ordered GaTe0.5S0.5 [P6_3mc, hexagonal], pressure: 1 GPa
functional: HSE06+D3
(V − V0)/V0: -4.597 %

Pt5S3Se5Te2 [P3m1], at 6 GPa
functional: r2SCAN+D3(BJ)
(V − V0)/V0: -11.04 %

ordered Ga0.25Al0.75N [R3m, rhombohedral], pressure: 4 GPa
functional: r²SCAN
(V − V0)/V0: -1.834 %

MgHf2Au3 [P4/mmm, tetragonal], pressure: 2.5 GPa
functional: r²SCAN
(V − V0)/V0: -2.047 %

SrRuTeO6 [P312, trigonal], pressure: 5 GPa
functional: HSE06
(V − V0)/V0: -4.765 %

V2Co3 [I4/mmm, tetragonal], pressure: 8 GPa
functional: r²SCAN
(V − V0)/V0: -3.381 %

TiSiC2 [R3m, rhombohedral], pressure: 12 GPa
functional: GGA-PBEsol
(V − V0)/V0: -5.530 %

ordered Mg0.5Hg0.5Te [I-42d, tetragonal], pressure: 3 GPa
functional: r²SCAN
(V − V0)/V0: -6.473 %

ZnSiAs2 [R3m, rhombohedral], pressure: 4.5 GPa
functional: r²SCAN
(V − V0)/V0: -5.480 %

ordered ZnS0.8Te0.2 [R3m, rhombohedral], pressure: 1.5 GPa
functional: HSE06
(V − V0)/V0: -2.118 %

LaPbSbO6 [P312], at 10 GPa
functional: r²SCAN
(V − V0)/V0: -6.904 %

CsNdS2 [P63/mmc], at 2 GPa
functional: GGA-PBEsol
(V − V0)/V0: -4.328 %

Ba3Al2MoO9 [P-3m1, trigonal], pressure: 2 GPa
functional: HSE06
(V − V0)/V0: -1.282 %

ordered Cd0.25Hg0.75Te [R3m, rhombohedral], pressure: 0.5 GPa
functional: r²SCAN
(V − V0)/V0: -1.199 %

MgScNO [P4/mmm, tetragonal], pressure: 6 GPa
functional: r²SCAN
(V − V0)/V0: -2.938 %

Al3BP3Sb [P3m1, trigonal], pressure: 4 GPa
functional: GGA-PBEsol
(V − V0)/V0: -4.459 %

B2PAs [P-4m2, tetragonal], pressure: 8 GPa
functional: r²SCAN
(V − V0)/V0: -4.600 %

TlScF6 [R-3, rhombohedral], pressure: 20 GPa
functional: HSE06
(V − V0)/V0: -34.04 %

AlBP2 [R3m], at 6 GPa
functional: r²SCAN
(V − V0)/V0: -4.878 %

BaCrF6 [R-3m, rhombohedral], pressure: 12 GPa
functional: r²SCAN
(V − V0)/V0: -12.54 %

anatase HfO2 [I4_1/amd, tetragonal], pressure: 12 GPa
functional: r²SCAN
(V − V0)/V0: -5.376 %

hcp Ar [P6_3/mmc, hexagonal], pressure: 8 GPa
functional: HSE06+D3
(V − V0)/V0: -44.36 %

ZrS2 [R-3m, rhombohedral], pressure: 0.5 GPa
functional: r2SCAN+D3(BJ)
(V − V0)/V0: -1.572 %

PdCoO2 delafossite, pressure: 2.5 GPa
functional: r²SCAN
(V − V0)/V0: -1.088 %

Sc6O [P-31m, trigonal], pressure: 2 GPa
functional: r²SCAN
(V − V0)/V0: -2.649 %

Fe7Al2 [P-3m1, trigonal], pressure: 3 GPa
functional: r²SCAN
(V − V0)/V0: -1.836 %

Ag2CdSe4 [I4_1/a, tetragonal], pressure: 2 GPa
functional: r²SCAN
remark: doubtful: the cell's symmetry or starting geometry may have kept it from a lower structure
(V − V0)/V0: -3.431 %

In3Ga5Se5S3 [P3m1], at 2 GPa
functional: r2SCAN+D3(BJ)
(V − V0)/V0: -5.575 %

SrPbP [P4/nmm, tetragonal], pressure: 4.5 GPa
functional: r²SCAN
(V − V0)/V0: -8.518 %

SrB2PtO6 [R-3, rhombohedral], pressure: 4 GPa
functional: r²SCAN
(V − V0)/V0: -3.017 %

Ta2CoAl3 [R-3m, rhombohedral], pressure: 2.5 GPa
functional: r²SCAN
(V − V0)/V0: -1.296 %

chalcopyrite MgSiP2 [I-42d, tetragonal], pressure: 1 GPa
functional: r²SCAN
(V − V0)/V0: -1.228 %